| Compound | Symmetry | System | Theory | Remark | Result |
|---|---|---|---|---|---|
| GeSiO4 | P-421m | -2.4% biaxial strain in the (100) plane | GGA-PBEsol | doubtful | elastic strain energy 15.19 meV atom⁻¹ |
| θ-Al2O3 | No. 12 | +0.5% strain applied along the [010] axis | rigid-ion Morse (force field) | - | elastic strain energy 0.221 meV atom⁻¹; tension-positive uniaxial stress 1.526 GPa |
| TaNbN | P4/nmm | +1.6% uniaxial strain along [110] | SevenNet-0 (machine-learned potential) | - | elastic strain energy 1.907 meV atom⁻¹; tension-positive uniaxial stress 2.900 GPa |
| Ga5AlN6 | No. 156 | +0.8% biaxial strain parallel to (0001) | PET-OMAD-S (machine-learned potential) | - | elastic strain energy 1.899 meV atom⁻¹; mean in-plane stress σ∥ (positive = tensile) 3.330 GPa |
| GeSb2Te4 | R-3m | +0.5% biaxial strain in the (10-10) plane | GGA-PBEsol | - | elastic strain energy 0.274 meV atom⁻¹; mean in-plane stress σ∥ (positive = tensile) 0.307 GPa |
| ScAlN2 | No. 156 | +1.5% strain applied along the [0001] axis | GGA-PBEsol | - | elastic strain energy 0.791 meV atom⁻¹; tension-positive uniaxial stress 1.446 GPa |
| NaGe3P3 | No. 26 | -1% biaxial strain parallel to (001) | GGA-PBE | - | elastic strain energy 1.102 meV atom⁻¹; mean in-plane stress σ∥ (positive = tensile) -0.731 GPa |
| rock-salt LaSb | Fm-3m | -1% biaxial strain in the (001) plane | vdW-DF2 | - | elastic strain energy 2.665 meV atom⁻¹; mean in-plane stress σ∥ (positive = tensile) -1.105 GPa |
| Ba2LaCu3O7 | No. 47 | +2% biaxial strain parallel to (001) | PET-MAD-S 1.6 (machine-learned potential) | - | elastic strain energy 8.766 meV atom⁻¹; mean in-plane stress σ∥ (positive = tensile) 4.984 GPa |
| Pb2InNbO6 | No. 38 | -2% biaxial strain parallel to (100) | SevenNet-0 (machine-learned potential) | - | elastic strain energy 3.856 meV atom⁻¹; mean in-plane stress σ∥ (positive = tensile) -2.184 GPa |
| Ti4B3C | Pm | +1.6% biaxial strain in the (001) plane | PET-OMAD-S (machine-learned potential) | - | elastic strain energy 7.592 meV atom⁻¹; mean in-plane stress σ∥ (positive = tensile) 7.352 GPa |
| Ga2AlAs3 | No. 44 | +0.8% biaxial strain parallel to (001) | PET-OMat-S (machine-learned potential) | - | elastic strain energy 0.977 meV atom⁻¹; mean in-plane stress σ∥ (positive = tensile) 0.814 GPa |
| Ge3Si3N8 | Pm | +1.6% biaxial strain in the (001) plane, other dimensions held | r²SCAN | doubtful | elastic strain energy 8.875 meV atom⁻¹ |
| tennantite (Cu12As4S13) | - | -1% biaxial strain parallel to (001) | PET-OMAD-S (machine-learned potential) | - | elastic strain energy 0.961 meV atom⁻¹; mean in-plane stress σ∥ (positive = tensile) -0.867 GPa |
| GeSi2 | Cm | -2% uniaxial strain along [010] | GFN1-xTB (tight binding) | - | elastic strain energy 3.385 meV atom⁻¹; tension-positive uniaxial stress -2.413 GPa |
| Mn2FeNi9 | No. 65 | +1% biaxial strain parallel to (001) | MEAM (force field) | - | elastic strain energy 1.481 meV atom⁻¹; mean in-plane stress σ∥ (positive = tensile) 2.085 GPa |